Crystal & Space group & Method & Volume per atom [Å³/atom] \\
\hline
tetragonal MgGe$_{2}$Se$_{5}$ & I$\bar{4}$2d & r2SCAN+rVV10 & 27.0 \\
Si2Sb2Te & P21/c & r2SCAN+rVV10 & 29.4 \\
Cu2NbO4F & Cmc21 & r²SCAN & 12.3 \\
trigonal In$_{3}$C$_{2}$F & P3 & r²SCAN & 19.1 \\